{"compound": "AgCuCdSnSe₃S", "space_group": "P1, no. 1", "method": "DFT-r2SCAN", "density [g/cm³]": 5.510, "mean distance to the nearest neighbour [Å]": 2.429, "lattice constant a [Å]": 5.785, "lattice constant b [Å]": 5.795, "lattice constant c [Å]": 7.276, "mean distance from Se to its 4 nearest neighbours [Å]": 2.580}
{"compound": "Al₄N₂PSb", "space_group": "Pm, no. 6", "system": "+1.5% uniaxial strain along [001], other dimensions held", "method": "HSE12", "computed band gap [eV]": 0.00}
{"compound": "InAlSb₂", "space_group": "P3m1, no. 156", "system": "+3% biaxial strain in the (11-20) plane", "method": "DFT-PBEsol", "energy relative to the unstrained cell [meV/atom]": 15.89, "mean in-plane stress, positive in tension [GPa]": 2.614}
{"compound": "BaPtAu₄", "space_group": "Cmmm, no. 65", "method": "DFT (LDA)", "density of states within about 0.2 eV of the Fermi level [states/eV per atom]": 0.273}